Simulation summary

* CsRbIn2Br4 in No. 1: hybrid DFT (HSE06) (remark: doubtful: it includes the strain energy of another functional's geometry) configurational energy relative to the ordered C2 structure containing 100% unlike pairs -2.662 meV atom⁻¹